Q: What does r2SCAN with HSE06 band edges + a hydrogenic model with r2SCAN's band mass give for Sb at the Ge position in tetragonal GeSi3 (space group P-4m2, No. 115) (an ordered alloy) (remark: this method missed its lab check)?
A: The transition level above valence band (+1/0) is 0.90 eV and the transition level below conduction band (+1/0) is 0.03 eV.

Task: estimate the r2SCAN-D4//ωB97X-D3(BJ) result for the gas-phase reaction between SiH2Cl2 and SiCl2 yielding the insertion product SiHCl2SiHCl2.
Answer: reaction enthalpy at 298 K -147.2 kJ/mol

Task: estimate the PBE0-D3(BJ)/SMD//B3LYP-D4 result for the aqueous cleavage of the Si-H bond of Si(SiH3)2(OH)-H (a cluster model of silicon) by F⁻ (3 further explicit waters, etchant at 1 mol/L, associative path) (remark: this method missed its lab check; the change with temperature is unreliable).
Answer: log10 of the Eyring rate per bond in s⁻¹ (80 °C, 1 mol/L of etchant) -0.3

Task: estimate the RPBE on rescaled r2SCAN geometries result for a freestanding 0.64 nm (100) film of cubic TiN (titanium mononitride) (space group Fm-3m, No. 225) (3 atomic layers, with 5.6 F atoms/nm² adsorbed in an ordered layer on the top face).
Answer: density of states at the Fermi level (per atom of the conductor) 0.357 states/(eV atom)

Q: What does optB88-vdW//rev-vdW-DF2 give for COOH* → CO2* + H* on Al/Ni-terminated NiAl(110) (remark: the same calculation in rev-vdW-DF2 missed its lab check)?
A: The activation barrier from the adsorbed reactant is 0.96 eV.

Q: What does r2SCAN+rVV10 give for the etch step (*O)2SiF2 + H(g) → (*O)SiHF2 + *O• (H• breaking the Si-O back bond, from the Si side; once the site has reacted with 1 HF) on SiO2(101) (α-cristobalite) with 4.9 F nm⁻² (1.63 nm² cell) (remark: not checked against measurements)?
A: The adsorption energy before reaction (negative if bound) is -0.08 eV and the reaction energy (from the separated reactants to the product, at the best site found) is 1.66 eV.

Task: estimate the r2SCAN+rVV10 result for the etch step (*Si)2SiBr2 + Br(g) → (*Si)SiBr3 + *Si• (Br• breaking the Si-Si back bond; once the site has reacted with 1 HBr) on Si(111):H with one H per top Si (1.15 nm² cell) (remark: the path was followed in a higher electronic state).
Answer: length of the new Si-Br bond in the product 2.24 Å

Task: estimate the scalar-relativistic Hartree-Fock result for the Br–Tl pair (neutral atoms, isolated) (lowest electronic state found, relative to the separate atoms) (remark: not checked against measurements; lacks spin-orbit coupling, which matters here).
Answer: interaction energy (1.1 Å apart) 158.7 eV, interaction energy (1.2 Å apart) 103.2 eV, interaction energy (1.3 Å apart) 68.08 eV, interaction energy (1.4 Å apart) 45.13 eV, interaction energy (1.5 Å apart) 29.76 eV and interaction energy (1.6 Å apart) 19.30 eV

Task: estimate the CCSD(T)//ωB97X-D3(BJ) result for dissociative electron attachment to gas-phase SiH3(NSi2H6) yielding H⁻ and SiH2(NSi2H6) (remark: not checked against measurements).
Answer: thermochemical threshold energy at 0 K 3.16 eV

Q: What does scalar-relativistic r2SCAN give for the Sr–Tl pair (neutral atoms, isolated) (lowest electronic state found, positive if the Tl end is positive)?
A: The dipole moment (0.8 Å apart) is -5.82 D, the dipole moment (0.9 Å apart) is -5.77 D, the dipole moment (1 Å apart) is -6.12 D, the dipole moment (1.1 Å apart) is -6.67 D, the dipole moment (1.2 Å apart) is -7.27 D and the dipole moment (1.3 Å apart) is -7.80 D.

Q: What does LDA give for polar orthorhombic (Pca2_1) ZrO2, La on 3.12% of cation sites, Y on 3.12% of cation sites, compensating O vacancies on 1.56% of O sites (stress-free, one quasi-random Zr30LaYO63 cell, uniform polarization reversal with oxygen crossing the cation planes, through Pbcm) (remark: the same calculation in r2SCAN+rVV10 missed its lab check; real films switch at far lower fields)?
A: The intrinsic coercive field from the path's steepest slope (forward) is 14.9 MV/cm and the intrinsic coercive field from the path's steepest slope (backward) is 15.4 MV/cm.

Q: What does HSE06 give for an O vacancy that has trapped two H in amorphous In–Ga–Zn oxide of composition In:Ga:Zn = 3:1:1 (8 sampled sites that can trap electrons, Fermi level at the conduction band minimum) (remark: a learned potential made the glass; not checked against measurements)?
A: The share of sites whose stable charge is +2 is 100 %.

Task: estimate the rev-vdW-DF2 result for the reaction Mo(N(CH3)2)2* + H* → Mo(N(CH3)2)* + HN(CH3)2* on Si-terminated Mo3Si(110) (remark: this method puts whole depositions too far uphill).
Answer: reaction energy (each species adsorbed separately) 0.11 eV

Task: estimate the rev-vdW-DF2 result for the reaction cyclo[C(CH3)(SiH3)CHCHCHCH]* → (MeCp)* + SiH3* on Sc/Si-terminated ScSi(010) (axes c < a < b) (remark: the program warned about an electronic state; it probably has a faster way to split).
Answer: C-Si distance in the transition state (breaking bond) 2.53 Å, magnitude of the transition state's imaginary frequency (rigid slab) 177 cm-1, net Bader charge on the adsorbate in the transition state -1.22 e and zero-point correction to the forward barrier -0.03 eV

Task: estimate the ωB97X-D3(BJ) result for gaseous MoCl2Br3 (name: tribromodichloromolybdenum).
Answer: lowest Hirshfeld spin population on one Cl atom -0.01, highest Hirshfeld spin population on one Cl atom 0.06, lowest Hirshfeld spin population on one Br atom 0.03 and highest Hirshfeld spin population on one Br atom 0.05

Q: What does scalar-relativistic r2SCAN give for an isolated pair of neutral Ru and Cd atoms (lowest electronic state found, spin-unrestricted)?
A: The net number of unpaired spins (2.6 Å apart) is 4.

Q: What does DD-RSH-CAM give for Ca on Ti's site in anatase TiO2 (space group I41/amd)?
A: The highest stable charge is 2 e and the lowest stable charge is -2 e.

Task: estimate the ωB97M-V//ωB97X-D3(BJ) result for the gas-phase reaction HN(CH3)2 + cyclo[CH2SiH2CH2SiH2] → CH3N(CH3)SiH2CH2SiH2CH3 (second reactant: a molecular model of a carbosilane ring of two Si; surface modeled: a low-k organosilicate) (remark: not checked against measurements).
Answer: reaction enthalpy at 298 K -136.3 kJ/mol, Gibbs energy of reaction at 100 °C and 1 bar -82.4 kJ/mol, Gibbs energy of reaction at 200 °C and 1 bar -67.3 kJ/mol, Gibbs energy of reaction at 300 °C and 1 bar -52.2 kJ/mol and Gibbs energy of reaction at 400 °C and 1 bar -37.2 kJ/mol

Task: estimate the r2SCAN+rVV10 result for an Cu adatom on monolayer 1H-MoS2 (free-standing, one S vacancy in the upper face) under 6% biaxial tension (where it lands from above) (remark: this method missed its lab check).
Answer: height above the sheet's mid-plane 1.57 Å

Q: What does r2SCAN give for an O atom (bonded to 1 In, 1 Ga and 1 Zn; to 2 In, 1 Ga and 1 Zn without the defect; 2.42 Å from the defect) at an O vacancy (charge 0; the missing O was bonded to 2 In and 1 Ga; nearest metals In at 1.5 Å, In at 1.6 Å, Ga at 2.9 Å, Ga at 3.1 Å and In at 3.4 Å) in In-Ga-Zn oxide (amorphous, 3:1:2 metal atomic ratio) (remark: such values missed their lab check; a learned potential made the glass; it may ionize in a larger cell; includes a lasting rearrangement of the glass)?
A: The quadrupole coupling C_Q of ¹⁷O is 4.74 MHz and the field-gradient asymmetry η is 0.13.

Q: What does scalar-relativistic PBE0 give for the Ge–In pair (neutral atoms, isolated) (lowest electronic state found, relative to the separate atoms) (remark: not checked against measurements)?
A: The interaction energy (0.8 Å apart) is 458.5 eV, the interaction energy (0.9 Å apart) is 284.9 eV, the interaction energy (1 Å apart) is 175.7 eV, the interaction energy (1.1 Å apart) is 109.2 eV, the interaction energy (1.2 Å apart) is 68.88 eV and the interaction energy (1.3 Å apart) is 44.04 eV.

Q: What does LAK on r2SCAN geometries give for a Zn atom (neighbours O at 1.89 and 1.97 Å; H at 1.59 Å; nearest metal Ga at 3.01 Å; 1.59 Å from the defect) at interstitial H (charge -1; as H on metal; nearest metals Zn at 1.6 Å, In at 2.3 Å, In at 2.6 Å, Ga at 3.4 Å and In at 3.6 Å) in In-Ga-Zn oxide (amorphous, 2:2:1 metal atomic ratio) (remark: such values missed their lab check; a learned potential made the glass; usually not the lowest form at this charge)?
A: The quadrupole coupling C_Q of ⁶⁷Zn is 54.8 MHz and the field-gradient asymmetry η is 0.24.

Q: What does PBEsol ΔSCF on r2SCAN+rVV10 geometries give for a Cl atom (bonded to Al, and to Rh of the surface) of intact adsorbed AlMeCl2 on pristine rhodium (111) substrate (coverage 1.01 per nm²) (remark: its lab check passed, but had no case like this)?
A: The core-level Cl 2p3/2 binding energy (from the Fermi level, calibrated to one measured line) is 198.56 eV.

Q: What does rev-vdW-DF2 give for the band of the antisymmetric Si-N stretch of NH bonded to two Si (one mode per cell) at the reacting site before the step N-H* + Hf(NEtMe)4 → N-Hf(NEtMe)3* + HNEtMe on NH2/NH-terminated β-Si3N4(0001) (6.0 NH2 nm⁻², 6.0 NH nm⁻²) (1.5 nm² cell) (remark: such values missed their lab check in r2SCAN+rVV10; less sure, as it couples to atoms that were held)?
A: The harmonic wavenumber is 926 cm-1.